zincblende GaP (F-43m, #216), -2.25% biaxial strain parallel to (001), zero out-of-plane strain / PBEsol / electron effective mass 0.31 m_0 [measured: unstrained GaP (zincblende, F-43m): electron mass = 0.35 m_e (X minimum)]
3C-SiC, ε_biax = +3% in the (110) plane / PBE / electron effective mass 0.30 m_0 [measured: unstrained SiC (zincblende, F-43m): electron mass = 0.31 m_e]
BN (F-43m) / WC / electron effective mass 0.38 m_0
antifluorite Li2Te, +2.4% uniaxial strain parallel to [111] / PBEsol / electron effective mass 0.35 m_0
ZnAgPS4 (I-4, #82) / PBE (remark: doubtful) / electron effective mass 0.39 m_0
fluorite CdF2 (Fm-3m, #225), +2.4% biaxial strain parallel to (001), zero out-of-plane strain / MS2 / electron effective mass 0.38 m_0 [measured: unstrained CdF2 (Fm-3m): electron mass = 0.4 m_e]
ordered Ge0.5Si0.5C (P-4m2, #115) / vdW-DF-cx / electron effective mass 0.30 m_0
HgAl2S4 (Fd-3m) / PBEsol+D3 / electron effective mass 0.14 m_0